Simulation summary

Within DFT (LDA), TaVB4 [P6/mmm] (on the lattice of ScVB4) is found to have a near-Fermi-level density of states (DOS, window half-width ≈ 0.2 eV) of 0.458 states/eV per atom. orthorhombic Mo2CSi [No. 31] was studied in vdW-DF3-opt2, where its near-Fermi-level density of states (DOS, window half-width ≈ 0.2 eV) equals 0.596 states/eV per atom. Within DFT-PBEsol, tetragonal BaCo2Sb2 [No. 139] is found to have a near-Fermi-level density of states (DOS, window half-width ≈ 0.2 eV) of 0.651 states/eV per atom, a degree of spin polarisation around E_F of 5.84 %, a G_VRH of 31.86 GPa, a Hill-averaged Young's modulus of 82.20 GPa, an elastic stiffness constant C11 of 137.8 GPa and an elastic stiffness constant C12 of 38.28 GPa. Within DFT-r2SCAN, LaLuPt2 [Amm2] is found to have a near-Fermi-level density of states (DOS, window half-width ≈ 0.2 eV) of 0.576 states/eV per atom and a mean Fermi speed of 4.972 10⁵ m/s. Within HSE06+D3(BJ), trigonal Sn3Se2Te4 [No. 164] is found to have a near-Fermi-level density of states (DOS, window half-width ≈ 0.2 eV) of 0.446 states/eV per atom. Cd3Cu [P4/mmm] was studied in DFT-HSE06 (remark: doubtful), where its near-Fermi-level density of states (DOS, window half-width ≈ 0.2 eV) equals 0.250 states/eV per atom and its mean Fermi speed equals 14.10 10⁵ m/s. tetragonal CaAlSi [No. 109] was studied in DFT-PBEsol, where its near-Fermi-level density of states (DOS, window half-width ≈ 0.2 eV) equals 0.361 states/eV per atom, its G_VRH equals 43.95 GPa, its Hill-averaged Young's modulus equals 107.3 GPa, its elastic stiffness constant C11 equals 110.0 GPa, its elastic stiffness constant C12 equals 27.75 GPa and its elastic stiffness constant C13 equals 38.50 GPa. Within DFT-HSE06, trigonal InAl3N3Sb [No. 156] is found to have a near-Fermi-level density of states (DOS, window half-width ≈ 0.2 eV) of 0.109 states/eV per atom.